Computed values

When the (001) surface of AuSbTe [C2/c] (ending in Sb over Au) is calculated with r2SCAN+rVV10, the calculated gap at face is 0.00 eV. We ran r2SCAN+rVV10 on the (100) surface of BaCaMnTe3 [Cmcm] (ending in BaCaMnTe3 over BaCaMnTe3) and found that its calculated gap at face is 1.39 eV. When Ruddlesden-Popper Ba4Zr3S10(001) surface [I4/mmm] (outermost layer S, subsurface Ba) is calculated with r2SCAN+rVV10, the calculated gap at face is 0.73 eV. We ran r2SCAN on AgOF(11-1) surface [P-1] (outermost layer AgOF, subsurface AgOF) and found that its calculated gap at face is 0.74 eV. When Bi2(SO4)3(0001) surface [R-3] (outermost layer Bi, subsurface 3 O) is calculated with r2SCAN, the calculated gap at face is 5.05 eV. We ran r2SCAN on Sr3Ge2B6O16(010) surface [P-1] (outermost layer Sr, subsurface O) and found that its calculated gap at face is 4.31 eV. We ran r2SCAN on the (010) surface of Li2GeO3 [Cmc21] (ending in O over 2 Li) and found that its calculated gap at face is 4.21 eV. When the (10-10) surface of Pr4NS3Cl3 [P63mc] (ending in S over 2 Cl) is calculated with r2SCAN (remark: 4f levels left out), the calculated gap at face is 3.29 eV.